DFT results

[LAK on r2SCAN geometries] glassy InGaZnO₄, H on metal at an O vacancy holding two H (charge +2) (remark: such values missed their lab check, which had only other elements; a learned potential made the glass; some sites aren't minima in HSE06; some sites include a lasting rearrangement of the glass): mean abs(C_Q) for ²H over 15 sites = 0.055 MHz, ²H C_Q magnitude (min. of 15 sites) = 0.026 MHz, largest absolute ²H quadrupole coupling constant C_Q among 15 sites = 0.075 MHz, spread (1 s.d.) in the absolute value of the nuclear quadrupole coupling constant C_Q of ²H among 15 sites = 0.013 MHz, size of the quadrupole coupling C_Q of ²H (mean over the 4 sites where it's bonded to 2 In) = 0.049 MHz, size of the quadrupole coupling C_Q of ²H (mean over the 4 sites where it's bonded to 1 In and 1 Ga) = 0.059 MHz